Simulation summary

atomic F surface species on the Al-terminated (110) face of Al$_3$Ta by detailed balance with unit sticking on RPBE//rev-vdW-DF2 (remark: the same calculation in rev-vdW-DF2 missed its lab check on binding energies) => base-10 logarithm of the desorption rate constant in s⁻¹ at 200 °C -39.5, base-10 logarithm of the desorption rate constant in s⁻¹ at 300 °C -30.0, base-10 logarithm of the desorption rate constant in s⁻¹ at 400 °C -23.4
rock salt GaN with Nd on 4.17% of the cation sites, stress-free, one quasi-random Ga46Nd2N48 cell by DFT-PBEsol (remark: the same calculation in r2SCAN+rVV10 missed its lab check) => energy relative to the wurtzite phase 802.6 meV per formula unit
the gas-phase reaction Zr(NMe2)3(NiPr2) → Zr(NHiPr)(NMe2)3 + propene by PBE0-D3(BJ) (remark: not checked against measurements) => reaction enthalpy at 298 K 82.7 kJ/mol, ΔS of reaction at T = 298 K and p = 1 bar 198 J/(mol K)
gas-phase dissociation AgCl(CNMe) → AgCl + CNMe, CNMe: methyl isocyanide by PBE0-D3(BJ)//ωB97X-D3(BJ) (remark: not checked against measurements) => D_0 1.71 eV
reaction ZrCpCl* → ZrCl* + (Cp)* on Si-terminated ZrSi2(021) (axes c < a < b) by RPBE//rev-vdW-DF2 (remark: this method puts whole depositions too far uphill) => ΔE$_{rxn}$ (species adsorbed separately) 1.04 eV
gaseous CClI2, name: chlorodiiodomethyl radical by PBE0-D3(BJ)//ωB97X-D3(BJ) (remark: not checked against measurements) => vertical ionization energy 7.76 eV, electron affinity (vertical) 1.06 eV, adiabatic EA 2.18 eV, anion vertical electron detachment energy (VEDE) 3.03 eV
cyclo[CCHCH2CH2CHCH] adsorbed on Co(0001) by RPBE//rev-vdW-DF2 (remark: the same calculation in rev-vdW-DF2 missed its lab check) => formation energy relative to CH$_4$(g) and H$_2$(g) 7.90 eV
Pca2_1 Hf$_{0.5}$Zr$_{0.5}$O$_2$ (100) slab in vacuum (6 cation layers), polar axis c, Hf and Zr in alternate planes, 1×2 cell, bare, doped with 1 La for Hf and 1 interstitial H per 51 Å² cell, dopants in the middle layers by LDA on r²SCAN+rVV10 geometries (remark: not checked against measurements; its sign can depend on which middle layer the dopants took) => doping-induced shift in the vacuum-level offset (high-E$_{vac}$ side minus low-E$_{vac}$ side, as assigned before doping) -0.18 eV